With ωB97M-V//ωB97X-D3(BJ), we obtain for the gas-phase dissociative electron attachment e⁻ + HfEtCl → HfEt⁻ + Cl (remark: not checked against measurements; the spin-orbit correction may lower a closed shell slightly too much) a thermodynamic energy threshold E_thr at 0 K of 5.31 eV.
Calculations on the gas-phase dissociative electron attachment e⁻ + SnMeCl → SnMe + Cl⁻ with ωB97M-V//ωB97X-D3(BJ) (remark: not checked against measurements) yield a thermodynamic energy threshold E_thr at 0 K of 0.41 eV.
Calculations on the gas-phase dissociative ionization e⁻ + MgH(OMe) → MgH + OCH3⁺ (rearranged) + 2 e⁻ with CCSD(T)//ωB97X-D3(BJ) (remark: not checked against measurements) yield a thermodynamic energy threshold E_thr at 0 K of 11.41 eV.
Calculations on the gas-phase DEA reaction SiCl₂(SH) + e⁻ → SiCl(SH) + Cl⁻ with B2GP-PLYP-D3(BJ)//ωB97X-D3(BJ) (remark: not checked against measurements) yield a thermodynamic energy threshold E_thr at 0 K of -0.69 eV.
With PBE0-D3(BJ)//ωB97X-D3(BJ), we obtain for the gas-phase dissociative electron attachment e⁻ + BCl2(StBu) → BCl2⁻ + StBu (remark: not checked against measurements) a thermodynamic energy threshold E_thr at 0 K of 3.16 eV.
Calculations on the gas-phase electron-impact dissociative ionization Mo(CF₃)F₅ + e⁻ → CF₃⁺ + MoF₅ + 2e⁻ with PBE0-D3(BJ)//ωB97X-D3(BJ) (remark: not checked against measurements) yield a thermodynamic energy threshold E_thr at 0 K of 9.88 eV.
With PBE0-D3(BJ)//ωB97X-D3(BJ), we obtain for the gas-phase dissociative ionization e⁻ + RuMe4 → RuMe3 + CH3⁺ + 2 e⁻ (remark: not checked against measurements) a thermodynamic energy threshold E_thr at 0 K of 12.58 eV.
Calculations on the gas-phase dissociative ionization e⁻ + ScH(vinyl)2 → Sc(vinyl)2⁺ + H + 2 e⁻ with B2GP-PLYP-D3(BJ)//ωB97X-D3(BJ) (remark: not checked against measurements) yield a thermodynamic energy threshold E_thr at 0 K of 8.68 eV.